compound & space group & case & functional & remark & d(Ti–N) for the 4th–6th nearest N atoms [Å] & bond-stretching force constant k between Ti and its 4th through 6th closest N atoms [eV/Å²] \\
\hline
cubic boron nitride & F$\bar{4}$3m & Ti interstitial defect (Ti$_{i}$), neutral & hybrid DFT (HSE06) & from a small supercell, whose images affect the defect strongly & 2.04 & 13.7 \\